Computed values

formula & symmetry & theory & theoretical smallest direct gap [eV] \\
\hline
ordered InP0.5As0.5 & No. 31 & r²SCAN+rVV10 & 0.535 \\